crystal; space group; system; method; median v_g (heat carriers, lowest-κ direction) [km s⁻¹]; median phonon lifetime (heat-carrying modes, minimum-κ direction) [ps]
gamma′-GaSe; R3̄m; at 300 K; r2SCAN+rVV10; 1.1; 94